Calculated properties

crystal & symmetry & theory & remark & ΔH$_{mix}$ relative to Mg$_3$S$_2$Se (P31m) and Mg$_3$S$_2$Te (P31m) [meV per atom] \\
\hline
Mg$_6$S$_4$TeSe & P3, trigonal & MS2 & doubtful: it includes the strain energy of another functional's geometry & -0.723 \\